DFT results

Task: estimate the a mean-field microkinetic model on r2SCAN+rVV10//rev-vdW-DF2 (worse than guessing on published processes) result for plasma-free ALD of Ru metal on Ru(0001) by successive pulses of RuH2(PF3)4, NH3 and H2 (doses: 10 Pa for 2 s then 100 Pa for 10 s then 100 Pa for 10 s, with 5 s purges) (remark: this model missed its lab check; unlimited, CVD-like growth from an endless supply of gas, with solid Ru2P favoured; the precursor alone deposits more if its residues can form a compound; not yet steady).
Answer: net growth per cycle of ruthenium at a deposition temperature of 300 °C 0.22 atoms/nm²